DFT results

An O atom (neighbours Ga at 1.80 Å (which has 4 O), In at 2.09 Å (5 O), In at 2.23 Å (6 O); 2.73 Å from the defect) at an O vacancy holding two H (charge 0; as two H on metals; the missing O was bonded to 2 In and 1 Zn; nearest metals In at 2.0 Å, Zn at 2.1 Å, In at 2.1 Å, Zn at 3.6 Å and Zn at 3.6 Å) in InGaZnO4 in a low-density amorphous state at 5.53 g/cm³ was studied in r2SCAN (remark: such values missed their lab check; a learned potential made the glass), where its ¹⁷O C_Q equals 4.09 MHz and its quadrupolar asymmetry equals 0.69.